the gas-phase reaction In(nPr)Cl2 → InCl2 + nPr was studied in a collision-limit estimate on ωB97M-V//PBE0-D3(BJ) (remark: not checked against measurements), where its log10(k∞,max/s⁻¹) at 200 °C equals -8.5, its log10(k∞,max/s⁻¹) at 300 °C equals -3.6 and its log10(k∞,max/s⁻¹) at 400 °C equals -0.1.
Within a collision-limit estimate on r2SCAN-D4//PBE0-D3(BJ), the gas-phase reaction Pt(C5Me5)2 → Pt(C5Me5) + C5Me5 (remark: not checked against measurements) is found to have a log10(k∞,max/s⁻¹) at 200 °C of -11.1, a log10(k∞,max/s⁻¹) at 300 °C of -5.4 and a log10(k∞,max/s⁻¹) at 400 °C of -1.3.
Within a collision-limit estimate on CCSD(T)//PBE0-D3(BJ), the gas-phase reaction P(NMe2)3 → P(NMe2)2 + NMe2 (remark: not checked against measurements) is found to have a log10(k∞,max/s⁻¹) at 200 °C of -11.5, a log10(k∞,max/s⁻¹) at 300 °C of -5.9 and a log10(k∞,max/s⁻¹) at 400 °C of -2.0.
the gas-phase reaction SiH3(OH) → SiH3 + OH was studied in a collision-limit estimate on r2SCAN-D4//PBE0-D3(BJ) (remark: not checked against measurements), where its log10(k∞,max/s⁻¹) at 200 °C equals -36.3, its log10(k∞,max/s⁻¹) at 300 °C equals -27.0 and its log10(k∞,max/s⁻¹) at 400 °C equals -20.4.
the gas-phase reaction GaCl2(acac) → GaCl(acac) + Cl (acac: acetylacetonato) was studied in a collision-limit estimate on r2SCAN-D4//PBE0-D3(BJ) (remark: not checked against measurements), where its log10(k∞,max/s⁻¹) at 200 °C equals -30.2, its log10(k∞,max/s⁻¹) at 300 °C equals -21.9 and its log10(k∞,max/s⁻¹) at 400 °C equals -16.1.
Within a collision-limit estimate on ωB97M(2)//PBE0-D3(BJ), the gas-phase reaction SnCl2(NMe2)2 → SnCl(NMe2)2 + Cl (remark: not checked against measurements) is found to have a log10(k∞,max/s⁻¹) at 200 °C of -22.4, a log10(k∞,max/s⁻¹) at 300 °C of -15.4 and a log10(k∞,max/s⁻¹) at 400 °C of -10.4.
Within a collision-limit estimate on ωB97M(2)//PBE0-D3(BJ), the gas-phase reaction ReMe(CO)5 → ReMe(CO)4 + CO (remark: not checked against measurements) is found to have a log10(k∞,max/s⁻¹) at 200 °C of 0.7, a log10(k∞,max/s⁻¹) at 300 °C of 3.9 and a log10(k∞,max/s⁻¹) at 400 °C of 6.1.
Within a collision-limit estimate on r2SCAN-D4//PBE0-D3(BJ), the gas-phase reaction ZnMe2(NHMe2) → ZnMe2 + HNMe2 (remark: not checked against measurements; at the collision or kT/h limit) is found to have a log10(k∞,max/s⁻¹) at 300 °C of 13.1.
the gas-phase reaction [BHMe2]2 → 2 BHMe2 was studied in a collision-limit estimate on PBE0-D3(BJ) (remark: not checked against measurements), where its log10(k∞,max/s⁻¹) at 200 °C equals 7.5, its log10(k∞,max/s⁻¹) at 300 °C equals 9.6 and its log10(k∞,max/s⁻¹) at 400 °C equals 11.2.
Within a collision-limit estimate on PBE0-D3(BJ), the gas-phase reaction Cu(iPr-fmd) → Cu + iPr-fmd (iPr-fmd: N,N'-diisopropylformamidinato) (remark: not checked against measurements) is found to have a log10(k∞,max/s⁻¹) at 200 °C of -10.0, a log10(k∞,max/s⁻¹) at 300 °C of -5.2 and a log10(k∞,max/s⁻¹) at 400 °C of -1.8.
Within a collision-limit estimate on CCSD(T)//PBE0-D3(BJ), the gas-phase reaction GaH2(SiMe3) → GaH2 + SiMe3 (remark: not checked against measurements) is found to have a log10(k∞,max/s⁻¹) at 200 °C of -14.6, a log10(k∞,max/s⁻¹) at 300 °C of -9.0 and a log10(k∞,max/s⁻¹) at 400 °C of -5.1.
the gas-phase reaction HfPh(OMe)3 → Hf(OMe)3 + Ph was studied in a collision-limit estimate on CCSD(T)//PBE0-D3(BJ) (remark: not checked against measurements), where its log10(k∞,max/s⁻¹) at 200 °C equals -20.0, its log10(k∞,max/s⁻¹) at 300 °C equals -12.9 and its log10(k∞,max/s⁻¹) at 400 °C equals -7.9.
the gas-phase reaction Ge(dmp)2 → Ge(dmp) + dmp (dmp: 3-dimethylaminopropyl) was studied in a collision-limit estimate on ωB97M-V//PBE0-D3(BJ) (remark: not checked against measurements), where its log10(k∞,max/s⁻¹) at 200 °C equals -9.3, its log10(k∞,max/s⁻¹) at 300 °C equals -3.9 and its log10(k∞,max/s⁻¹) at 400 °C equals -0.1.
Within a collision-limit estimate on r2SCAN-D4//PBE0-D3(BJ), the gas-phase reaction HfCp2(NEtMe)2 → HfCp2(NEtMe) + NEtMe (remark: not checked against measurements) is found to have a log10(k∞,max/s⁻¹) at 200 °C of -10.3, a log10(k∞,max/s⁻¹) at 300 °C of -4.9 and a log10(k∞,max/s⁻¹) at 400 °C of -1.1.
Within a collision-limit estimate on r2SCAN-D4//PBE0-D3(BJ), the gas-phase reaction BiMe2(OH) → BiMe2 + OH (remark: not checked against measurements) is found to have a log10(k∞,max/s⁻¹) at 200 °C of -15.6, a log10(k∞,max/s⁻¹) at 300 °C of -9.9 and a log10(k∞,max/s⁻¹) at 400 °C of -5.8.
the gas-phase reaction [In(NHtBu)3]2 → 2 In(NHtBu)3 was studied in a collision-limit estimate on PBE0-D3(BJ) (remark: not checked against measurements), where its log10(k∞,max/s⁻¹) at 200 °C equals -0.6, its log10(k∞,max/s⁻¹) at 300 °C equals 3.5 and its log10(k∞,max/s⁻¹) at 400 °C equals 6.3.
Within a collision-limit estimate on ωB97M-V//PBE0-D3(BJ), the gas-phase reaction InMe2(NMe2) → InMe(NMe2) + Me (remark: not checked against measurements) is found to have a log10(k∞,max/s⁻¹) at 200 °C of -11.8, a log10(k∞,max/s⁻¹) at 300 °C of -6.5 and a log10(k∞,max/s⁻¹) at 400 °C of -2.8.
Within a collision-limit estimate on ωB97M-V//PBE0-D3(BJ), the gas-phase reaction InHMe2 → InMe2 + H (remark: not checked against measurements) is found to have a log10(k∞,max/s⁻¹) at 200 °C of -16.5, a log10(k∞,max/s⁻¹) at 300 °C of -10.7 and a log10(k∞,max/s⁻¹) at 400 °C of -6.6.
the gas-phase reaction GaMe2(SiH3) → GaMe2 + SiH3 was studied in a collision-limit estimate on PBE0-D3(BJ) (remark: not checked against measurements), where its log10(k∞,max/s⁻¹) at 200 °C equals -13.5, its log10(k∞,max/s⁻¹) at 300 °C equals -8.1 and its log10(k∞,max/s⁻¹) at 400 °C equals -4.3.
Within a collision-limit estimate on r2SCAN-D4//PBE0-D3(BJ), the gas-phase reaction TiCp(NMe2)3 → Ti(NMe2)3 + Cp (remark: not checked against measurements) is found to have a log10(k∞,max/s⁻¹) at 200 °C of -15.8, a log10(k∞,max/s⁻¹) at 300 °C of -9.5 and a log10(k∞,max/s⁻¹) at 400 °C of -5.0.
Within a collision-limit estimate on ωB97M(2)//PBE0-D3(BJ), the gas-phase reaction BH2(NHtBu) → BH2 + NHtBu (remark: not checked against measurements) is found to have a log10(k∞,max/s⁻¹) at 200 °C of -44.3, a log10(k∞,max/s⁻¹) at 300 °C of -33.1 and a log10(k∞,max/s⁻¹) at 400 °C of -25.3.
the gas-phase reaction P(vinyl)3 → P(vinyl)2 + vinyl was studied in a collision-limit estimate on PBE0-D3(BJ) (remark: not checked against measurements), where its log10(k∞,max/s⁻¹) at 200 °C equals -13.4, its log10(k∞,max/s⁻¹) at 300 °C equals -7.7 and its log10(k∞,max/s⁻¹) at 400 °C equals -3.7.
Within a collision-limit estimate on r2SCAN-D4//PBE0-D3(BJ), the gas-phase reaction MnI(CO)5 → MnI(CO)4 + CO (remark: not checked against measurements) is found to have a log10(k∞,max/s⁻¹) at 200 °C of 3.4, a log10(k∞,max/s⁻¹) at 300 °C of 6.0 and a log10(k∞,max/s⁻¹) at 400 °C of 7.9.
the gas-phase reaction AlI3 → AlI2 + I was studied in a collision-limit estimate on CCSD(T)//PBE0-D3(BJ) (remark: not checked against measurements), where its log10(k∞,max/s⁻¹) at 200 °C equals -18.6, its log10(k∞,max/s⁻¹) at 300 °C equals -12.4 and its log10(k∞,max/s⁻¹) at 400 °C equals -8.0.